compound; symmetry; method; result
Ti2WAl; P4/mmm; DFT (r2SCAN); average volume per atom 16 Å^3/atom
BiB2AsO6; #7; DFT (r2SCAN); ΔEf -1.9 eV per atom